Computed values

- Ba2(CN2)Cl2 in C2/m: r2SCAN+rVV10 (remark: without LO-TO splitting) highest Γ-point phonon frequency 2013 1/cm
- cesium tungsten chloride (Cs3W2Cl9) in P6_3/mmc: r2SCAN+U+rVV10 root-mean-square displacement of Cs along one axis at 298 K 0.156 Å, root-mean-square displacement of W along one axis at 298 K 0.122 Å, root-mean-square displacement of Cl along one axis at 298 K 0.148 Å